crystal  symmetry  theory  shear modulus G [GPa]  Young's modulus [GPa]  Poisson ratio (ν)  density [g/cc]  bulk modulus [GPa]  universal anisotropic index
tetragonal calcium nickel iridium germanide (Ca2Ni4IrGe3)  P-4m2  r2SCAN  37.1  101  0.36  7.53  119  0.58
Sn6Te5S  C2/m  r²SCAN+rVV10  29.8  74.0  0.24  6.30  47.8  2.6
monoclinic C10H11BrO  P21  r²SCAN+rVV10  6.9  17.2  0.24  1.74  10.9  0.88
cubic intermetallic TaNi4Rh  F-43m  r2SCAN  129  331  0.28  12  254  0.01
orthorhombic lanthanum indium germanide (La4InGe3)  Pmm2  r2SCAN  36.6  91.8  0.25  6.47  62.1  0.56
orthorhombic intermetallic Ba8IrPd3  C222  r2SCAN  7.8  20.1  0.28  4.92  15.1  0.11
C6H18Cl2MnN18O4  P3  r²SCAN+rVV10  5.4  15.1  0.39  1.94  22.3  1.6
La2Cu2AsO2Se  P4mm  r2SCAN  41.7  107  0.28  6.71  77.8  0.30
LaSbS  P4/nmm  r²SCAN+rVV10  45.0  112  0.25  6.16  73.2  0.68
hexagonal nickel titanium germanide (Ni2TiGe)  P63/mmc  r2SCAN  87.3  226  0.30  7.65  186  0.14
orthorhombic LiB13C2  Imma  r2SCAN  87.5  230  0.31  2.32  206  14
monoclinic ordered PdGe0.5Si0.5  P21/m  r2SCAN  58.5  155  0.32  8.42  146  1.2